Computed values

According to r2SCAN on HSE06 geometries, Os substituting for Ga (Os(Ga)) in zinc-blende GaP (F-43m, No. 216) (charge 0, spin 1/2, about C3v symmetry, nucleus: Ga with 4 P at 2.36 to 2.37 Å, 3.93 Å from the atom with the most spin, mean of 3 alike) has a N↑ − N↓ in the atom's Voronoi cell of 0.037 electrons. At the HSE06 level, Ti on Mg's site next to a vacancy of O in MgO (Fm-3m) (charge +1, spin 1/2, about C2v symmetry, nucleus: Ti with 5 O at 2.01 to 2.13 Å, part of the defect and with the most spin) shows a N↑ − N↓ in the atom's Voronoi cell of 0.920 electrons, a l = 0 projected spin population in the atom's PAW sphere of 0.008 electrons, a site-projected net spin of p character (PAW sphere) of 0.009 electrons and an integrated d spin density inside the atomic PAW sphere of 0.852 electrons. According to r2SCAN on HSE06 geometries, Al substituting for Si complexed with Y substituting for Zr (Al(Si)–Y(Zr)) in zircon-type ZrSiO4 (charge -1, spin 1/2, about Cs symmetry, nucleus: Si with 4 O at 1.62 to 1.63 Å, 3.41 Å from the atom with the most spin) has a N↑ − N↓ in the atom's Voronoi cell of -0.001 electrons. At the PBEsol on HSE06 geometries level, Al substituting for La complexed with a vacancy on the O sublattice (Al(La)–V(O)) in hexagonal La2O3 (P-3m1, No. 164) (charge -2, spin 1, on the O site with 4 La at a mean 2.39 Å, about C1 symmetry, nucleus: La with 7 O at 2.32 to 2.73 Å, 6.76 Å from the atom with the most spin) (remark: the ground state is unsure; probably depends on the cell's size) shows a N↑ − N↓ in the atom's Voronoi cell of 0.014 electrons. At the HSE06 level, O on C's site next to Sc on Si's site in 4H-SiC (P63mc) (4H polytype, charge 0, spin 1/2, on the hexagonal site of C and the quasi-cubic site of Si, about C1 symmetry, nucleus: Si with 3 C at 1.86 to 1.87 Å, with the most spin) shows a N↑ − N↓ in the atom's Voronoi cell of 0.440 electrons, a l = 0 projected spin population in the atom's PAW sphere of 0.039 electrons, a site-projected net spin of p character (PAW sphere) of 0.179 electrons and an integrated d spin density inside the atomic PAW sphere of 0.005 electrons. At the r2SCAN on HSE06 geometries level, Nb substituting for Hf complexed with a vacancy on the O sublattice (Nb(Hf)–V(O)) in monoclinic HfO2 (charge 0, spin 1/2, on the O site with 4 Hf at a mean 2.20 Å, about C1 symmetry, nucleus: Hf with 6 O at 2.03 to 2.24 Å, 3.41 Å from the atom with the most spin) shows a N↑ − N↓ in the atom's Voronoi cell of 0.005 electrons. At the DD-PBE0 on HSE06 geometries level, La substituting for Al complexed with Zr substituting for Al (La(Al)–Zr(Al)) in alpha-Al2O3 (charge -1, spin 1, about C1 symmetry, nucleus: La with 8 O at 2.16 to 3.06 Å, part of the defect, 2.79 Å from the atom with the most spin) shows a N↑ − N↓ in the atom's Voronoi cell of 0.280 electrons. At the DD-PBE0 on HSE06 geometries level, Mg on Zr's site next to Ta on Zr's site in monoclinic ZrO2 (P21/c) (charge -2, spin 1/2, about C1 symmetry, nucleus: Zr with 7 O at 2.06 to 2.28 Å, 3.45 Å from the atom with the most spin) shows a N↑ − N↓ in the atom's Voronoi cell of 0.013 electrons. At the DD-PBE0 on HSE06 geometries level, substitutional Ag (Ag(Si)) in diamond cubic Si (charge +1, spin 1, about Cs symmetry, nucleus: Si with 4 Si at 2.35 to 2.36 Å, 5.84 Å from the atom with the most spin, mean of 4 alike) (remark: the ground state is unsure) shows a N↑ − N↓ in the atom's Voronoi cell of 0.015 electrons. At the PBEsol on HSE06 geometries level, C on N's site next to Ge on Al's site in wurtzite AlN (P63mc) (charge -1, spin 1/2, about Cs symmetry, nucleus: C with 1 Ge at 1.91 Å and 3 Al at 1.93 to 1.95 Å, part of the defect, 1.91 Å from the atom with the most spin) (remark: this charge is never the stable one) shows a N↑ − N↓ in the atom's Voronoi cell of 0.007 electrons. At the PBEsol on HSE06 geometries level, Fe substituting for Si (Fe(Si)) in zinc-blende Si0.5Ge0.5 (an ordered alloy, charge -1, spin 5/2, about Td symmetry, nucleus: Si with 4 Ge at 2.39 to 2.40 Å, 7.85 Å from the atom with the most spin, mean of 12 alike) (remark: the ground state is unsure) shows a N↑ − N↓ in the atom's Voronoi cell of 0.011 electrons. At the HSE06 level, Rh in an interstitial position (Rh(i)) in beta-Si3N4 (charge 0, spin 1/2, about C1 symmetry, nucleus: Si with 4 N at 1.73 to 1.75 Å, 2.72 Å from the atom with the most spin) shows a N↑ − N↓ in the atom's Voronoi cell of -0.003 electrons and a site-projected net spin of p character (PAW sphere) of -0.002 electrons. At the r2SCAN on HSE06 geometries level, La on Hf's site next to Sc on Hf's site in HfZrO4 (Pc) (polar orthorhombic phase, Hf and Zr in alternate (001) planes, charge -1, spin 1/2, about C1 symmetry, nucleus: Sc with 7 O at 2.06 to 2.31 Å, part of the defect, 2.1 Å from the atom with the most spin) (remark: this charge is never the stable one) shows a N↑ − N↓ in the atom's Voronoi cell of -0.010 electrons. At the HSE06 level, F on O's site next to Hf on Y's site in cubic Y2O3 (Ia-3) (charge -1, spin 1/2, on the Y site with 6 O at a mean 2.28 Å, about C1 symmetry, nucleus: Y with 6 O at 2.24 to 2.38 Å, 3.71 Å from the atom with the most spin) shows a N↑ − N↓ in the atom's Voronoi cell of 0.133 electrons, a l = 0 projected spin population in the atom's PAW sphere of 0.005 electrons, a site-projected net spin of p character (PAW sphere) of 0.021 electrons, an integrated d spin density inside the atomic PAW sphere of 0.061 electrons and an atomic f spin population ρ_f (PAW sphere) of 0.005 electrons. At the r2SCAN on HSE06 geometries level, Mo substituting for Zn (Mo(Zn)) in wurtzite ZnO (charge +3, spin 1/2, about Cs symmetry, nucleus: O with 4 Zn at 1.94 to 1.98 Å, 4.02 Å from the atom with the most spin, mean of 2 alike) shows a N↑ − N↓ in the atom's Voronoi cell of 0.003 electrons. According to r2SCAN on HSE06 geometries, N substituting for O complexed with N substituting for O (N(O)–N(O)) in rutile SnO2 (P42/mnm, No. 136) (charge -1, spin 1/2, about Cs symmetry, nucleus: Sn with 5 O at 2.05 to 2.08 Å and 1 N at 2.11 Å, 2.11 Å from the atom with the most spin, mean of 2 alike) has a N↑ − N↓ in the atom's Voronoi cell of -0.006 electrons.